DFT results

Q: What does DFT-HSE06 give for the Y_{Al}–Zn_{Al} complex in sapphire (Al2O3) (charge 0, spin 1/2, about C1 symmetry, nucleus: Al with 6 O at 1.85 to 1.96 Å, 1.92 Å from the atom with the most spin) (remark: the isotropic part lacks core polarization)?
A: The smallest-magnitude principal value of the ²⁷Al hyperfine tensor is -13.9 MHz, the intermediate-magnitude principal value of the ²⁷Al hyperfine tensor is -17.9 MHz and the principal ²⁷Al hyperfine coupling of largest magnitude is -18.0 MHz.

Task: estimate the DFT-HSE06 result for the Ca_{Al}–Sc_{Al} complex in AlN (charge +1, spin 1, about Cs symmetry, nucleus: Al with 4 N at 1.86 to 1.90 Å, 1.9 Å from the atom with the most spin, mean of 2 alike) (remark: the isotropic part lacks core polarization).
Answer: smallest-magnitude principal value of the ²⁷Al hyperfine tensor -11.7 MHz, intermediate-magnitude principal value of the ²⁷Al hyperfine tensor -13.0 MHz and principal ²⁷Al hyperfine coupling of largest magnitude -13.2 MHz